Ca2Mg3Pd2 (space group #12), ε_biax = +1% in the (001) plane
functional: r2SCAN+rVV10
electronic density of states near the Fermi level (within about 0.2 eV): 0.487 states/eV per atom
E_strain: 1.052 meV atom⁻¹
average in-plane stress (tensile positive): 0.681 GPa

TaZr2Te6 (space group #164)
functional: r2SCAN+rVV10
electronic density of states near the Fermi level (within about 0.2 eV): 0.420 states/eV per atom

trigonal BaSi2 (space group #164), ε_biax = +1.5% in the (0001) plane
functional: PBEsol+D3
electronic density of states near the Fermi level (within about 0.2 eV): 0.411 states/eV per atom
mean magnitude of the group velocity on the Fermi surface: 5.851 10⁵ m/s
E_strain: 4.368 meV atom⁻¹
average in-plane stress (tensile positive): 1.758 GPa

Sc3CoAl3Ge2 (space group P-62m), +1.5% biaxial strain in the (10-10) plane, other dimensions held
functional: HSE06
electronic density of states near the Fermi level (within about 0.2 eV): 0.213 states/eV per atom
E_strain: 6.264 meV atom⁻¹
average in-plane stress (tensile positive): 3.834 GPa

Si3C (space group #160), under 7.5 GPa
functional: PBEsol
electronic density of states near the Fermi level (within about 0.2 eV): 0.234 states/eV per atom
mean magnitude of the group velocity on the Fermi surface: 9.000 10⁵ m/s
orientationally averaged unscreened plasma frequency: 6.362 eV
Drude plasma frequency for light polarized in the basal plane: 6.562 eV
free-carrier plasma energy in the c direction: 5.942 eV
direction-averaged ρλ: 11.71 10⁻¹⁶ Ω m²

Ba2AgCu (space group #160), ε_biax = -1% in the (11-20) plane
functional: HISS
electronic density of states near the Fermi level (within about 0.2 eV): 0.602 states/eV per atom
mean magnitude of the group velocity on the Fermi surface: 4.403 10⁵ m/s
E_strain: 0.743 meV atom⁻¹
average in-plane stress (tensile positive): -0.293 GPa

PdIn2 (space group #140), ε_biax = -1.6% in the (100) plane
functional: HSE06
electronic density of states near the Fermi level (within about 0.2 eV): 0.320 states/eV per atom

Heusler TaRu2Al (space group Fm-3m)
functional: LDA
electronic density of states near the Fermi level (within about 0.2 eV): 0.045 states/eV per atom

Ni3In2Te2 (space group #166)
functional: HSE06
electronic density of states near the Fermi level (within about 0.2 eV): 0.369 states/eV per atom

V2In (space group I4/mmm), -3% biaxial strain in the (001) plane, other dimensions held
functional: LDA
electronic density of states near the Fermi level (within about 0.2 eV): 0.649 states/eV per atom
mean magnitude of the group velocity on the Fermi surface: 3.693 10⁵ m/s
E_strain: 36.69 meV atom⁻¹
average in-plane stress (tensile positive): -13.68 GPa

ZrTaSeTe3 (space group #156), (0001)-plane biaxial strain: +1%, cell clamped out of plane
functional: vdW-DF3-opt2
electronic density of states near the Fermi level (within about 0.2 eV): 0.531 states/eV per atom
E_strain: 1.574 meV atom⁻¹
average in-plane stress (tensile positive): 1.062 GPa

ordered Sn0.5Ge2.5C (space group #35), under 2 GPa
functional: HSE06
electronic density of states near the Fermi level (within about 0.2 eV): 0.055 states/eV per atom

In4N3As (space group #6)
functional: HSE06
electronic density of states near the Fermi level (within about 0.2 eV): 0.061 states/eV per atom

Ta6GeSi2 (space group #189)
functional: PBEsol
electronic density of states near the Fermi level (within about 0.2 eV): 0.858 states/eV per atom

ScPt6Zn (space group P4/mmm)
functional: LDA
electronic density of states near the Fermi level (within about 0.2 eV): 0.709 states/eV per atom

Sr2AuAg (space group #123)
functional: PBEsol+SOC
electronic density of states near the Fermi level (within about 0.2 eV): 0.702 states/eV per atom
mean magnitude of the group velocity on the Fermi surface: 4.988 10⁵ m/s

PdSn2 (space group I4/mcm)
functional: MS1
electronic density of states near the Fermi level (within about 0.2 eV): 0.397 states/eV per atom

CrB-type VB (space group Cmcm), -1.6% uniaxial strain along [010]
functional: HISS
electronic density of states near the Fermi level (within about 0.2 eV): 0.186 states/eV per atom
mean magnitude of the group velocity on the Fermi surface: 4.871 10⁵ m/s
E_strain: 5.299 meV atom⁻¹
uniaxial stress (tension positive): -12.44 GPa

TaIr5 (space group #65), ε_biax = +1.5% in the (001) plane
functional: PBEsol
electronic density of states near the Fermi level (within about 0.2 eV): 0.638 states/eV per atom
E_strain: 12.24 meV atom⁻¹
average in-plane stress (tensile positive): 8.764 GPa

PtAl5 (space group #164)
functional: r²SCAN
electronic density of states near the Fermi level (within about 0.2 eV): 0.358 states/eV per atom
orientationally averaged unscreened plasma frequency: 7.786 eV
Drude plasma frequency for light polarized in the basal plane: 7.560 eV
free-carrier plasma energy in the c direction: 8.218 eV
direction-averaged ρλ: 9.418 10⁻¹⁶ Ω m²
product of resistivity and electron mean free path in the ab plane: 10.21 10⁻¹⁶ Ω m²

Pd4Se (space group #114), ε_biax = -2% in the (001) plane
functional: SCAN+rVV10
electronic density of states near the Fermi level (within about 0.2 eV): 0.424 states/eV per atom
E_strain: 5.224 meV atom⁻¹
average in-plane stress (tensile positive): -2.846 GPa

γ-TiCu (space group P4/nmm), +2.4% biaxial strain in the (100) plane
functional: PBEsol
electronic density of states near the Fermi level (within about 0.2 eV): 0.614 states/eV per atom
mean magnitude of the group velocity on the Fermi surface: 3.923 10⁵ m/s
E_strain: 8.425 meV atom⁻¹
average in-plane stress (tensile positive): 3.939 GPa

orthorhombic WP, ε_biax = +3% in the (001) plane
functional: vdW-DF3-opt2
electronic density of states near the Fermi level (within about 0.2 eV): 0.473 states/eV per atom
E_strain: 22.37 meV atom⁻¹
average in-plane stress (tensile positive): 8.035 GPa

W3P (space group #223)
functional: TM
electronic density of states near the Fermi level (within about 0.2 eV): 0.554 states/eV per atom

GeNb2GaSb2 (space group #115)
functional: MS2
electronic density of states near the Fermi level (within about 0.2 eV): 0.342 states/eV per atom

Au2AgIn (space group #123)
functional: PBEsol
electronic density of states near the Fermi level (within about 0.2 eV): 0.342 states/eV per atom
mean magnitude of the group velocity on the Fermi surface: 10.25 10⁵ m/s
Voigt–Reuss–Hill shear modulus: 14.39 GPa
VRH-averaged elastic modulus E: 41.42 GPa
stiffness matrix element C11: 110.6 GPa
stiffness matrix element C12: 106.2 GPa

In4HgSeTe2 (space group #10), under 4 GPa
functional: PBEsol
electronic density of states near the Fermi level (within about 0.2 eV): 0.357 states/eV per atom

Zr4RhCu (space group #65), in the unit cell of Ti4RhCu
functional: optB86b-vdW
electronic density of states near the Fermi level (within about 0.2 eV): 0.442 states/eV per atom

MoNb4CN4 (space group #156)
functional: HSE06
electronic density of states near the Fermi level (within about 0.2 eV): 0.191 states/eV per atom

Ga2AlP2As (space group #164), under 6 GPa
functional: LDA
electronic density of states near the Fermi level (within about 0.2 eV): 0.410 states/eV per atom

TiTa4 (space group #166)
functional: HISS
electronic density of states near the Fermi level (within about 0.2 eV): 0.987 states/eV per atom
Voigt–Reuss–Hill shear modulus: 57.55 GPa
VRH-averaged elastic modulus E: 157.0 GPa
stiffness matrix element C11: 297.1 GPa
stiffness matrix element C12: 166.5 GPa
stiffness matrix element C13: 122.4 GPa

HfPt2B2 (space group #139)
functional: PBEsol
electronic density of states near the Fermi level (within about 0.2 eV): 0.320 states/eV per atom